Simulation summary

A Ga atom (bonded to 4 O; 3.45 Å from the defect) at an O vacancy holding two H (charge 0; as two H on metals; the missing O was bonded to 2 In and 1 Zn; nearest metals In at 2.0 Å, Zn at 2.1 Å, In at 2.1 Å, Zn at 3.6 Å and Zn at 3.6 Å) in low-density a-InGaZnO<sub>4</sub> model with ρ = 5.53 g·cm⁻³ was studied in r²SCAN (remark: such values missed their lab check; a learned potential made the glass), where its ⁷¹Ga quadrupole coupling C_Q (eQV_zz/h) equals 17.5 MHz and its quadrupolar asymmetry parameter η<sub>Q</sub> equals 0.68.